DFT results

According to HSE06, lead polonide (PbPo) (Fm-3m, No. 225) has a theoretical band gap of 0.7 eV.